First-principles data

Y4ZnAl (P4/mmm); DFT-PBEsol; density of states within about 0.2 eV of the Fermi energy 1.197 states/eV per atom; isotropic shear modulus μ (Hill approximation) 31.69 GPa; Young's modulus E in the Hill approximation 79.24 GPa; c11 85.84 GPa; c12 28.86 GPa; c13 44.01 GPa
Sc2NiZn (Fm-3m); DFT-HSE06; density of states within about 0.2 eV of the Fermi energy 0.514 states/eV per atom; average band velocity magnitude at E_F 6.015 10⁵ m/s
Hf2TiCN (R3m); HISS; density of states within about 0.2 eV of the Fermi energy 0.357 states/eV per atom
Mg2YSi2 (P4/mmm), +0.8% biaxial strain in the (001) plane; mBEEF; density of states within about 0.2 eV of the Fermi energy 0.286 states/eV per atom; strain energy 1.256 meV atom⁻¹; avg. in-plane stress (+ = tension) 1.378 GPa
MgYScPd2 (I-4m2); AM05; density of states within about 0.2 eV of the Fermi energy 0.830 states/eV per atom
TaNbCo3Cu (R3m), +3% biaxial strain in the (0001) plane, other dimensions held; DFT-HSE06; density of states within about 0.2 eV of the Fermi energy 0.424 states/eV per atom; strain energy 33.81 meV atom⁻¹; avg. in-plane stress (+ = tension) 13.18 GPa
B2 CoGa (Pm-3m), +1% uniaxial strain along [001]; DFT-r2SCAN (remark: doubtful: the average over energy may be far from the value at the Fermi level itself, and can even change the other way); density of states within about 0.2 eV of the Fermi energy 0.617 states/eV per atom; average band velocity magnitude at E_F 2.663 10⁵ m/s
Au3Ga2B (Pmm2), on the lattice of Ir3Ga2B; HISS+SOC; density of states within about 0.2 eV of the Fermi energy 0.161 states/eV per atom
AgCuSb2S4 (I-42m); DFT (LDA); density of states within about 0.2 eV of the Fermi energy 0.268 states/eV per atom
V3Ag (Cmmm); DFT (LDA); density of states within about 0.2 eV of the Fermi energy 1.064 states/eV per atom; average band velocity magnitude at E_F 2.894 10⁵ m/s
MgIr3 (Imm2), -1.5% biaxial strain in the (001) plane; MS-B86bl; density of states within about 0.2 eV of the Fermi energy 0.444 states/eV per atom; average band velocity magnitude at E_F 5.675 10⁵ m/s; strain energy 11.18 meV atom⁻¹; avg. in-plane stress (+ = tension) -8.627 GPa
TaPt2 (Immm), at 12 GPa; DFT-r2SCAN; density of states within about 0.2 eV of the Fermi energy 0.465 states/eV per atom; average band velocity magnitude at E_F 6.745 10⁵ m/s